First-principles data

We ran r²SCAN on Al4CdAs4S (#160) and found that its m_e* is 0.37 m_0.

We ran r²SCAN on BiScO3 (Pnma) and found that its m_e* is 0.66 m_0.